Computed values

Crystal, Space group, Method, Result
HfMo2B6, P6/mmm, PBE, E_f -0.54 eV/atom
MnRa2Cl6, "R-3, No. 148", r²SCAN+U, magnetic moment 0.00 μ_B/atom
MgVB2O6, "R-3, No. 148", r²SCAN+U, site magnetic moment (max.) 0.84 μ_B; μ0M 0.13 T; E(lowest non-FM order) − E(FM) 1 meV per magnetic atom
AuTlS2, "C2/m, No. 12", r2SCAN, E_f -0.21 eV/atom
TiCo3O5, "C2, No. 5", r²SCAN+U, density 5.44 g/cm³; energy relative to competing phases 128 meV per atom
Nb2Ba3O8, "C2/c, No. 15", HSE06, E_f -3.00 eV/atom
In3Zr2, "P4/m, No. 83", r2SCAN, E_f -0.42 eV/atom
WLiS2, "P-1, No. 2", r2SCAN, density 6.87 g/cm³; energy relative to competing phases 63 meV per atom; E_coh 4.88 eV/atom
NiCs4O2Br3, "C2/m, No. 12", r²SCAN+U, density 3.60 g/cm³; energy relative to competing phases 48 meV per atom
AgYTe2, "P3m1, No. 156", optB86b-vdW, E_f -0.88 eV/atom
FeMnLi2O4, "P-1, No. 2", r²SCAN+U, site magnetic moment (max.) 3.93 μ_B; μ0M 0.00 T; E(lowest non-FM order) − E(FM) -83.4 meV per magnetic atom
CsAg2As, I41/amd, r2SCAN, cell volume per atom 34.9 Å³/atom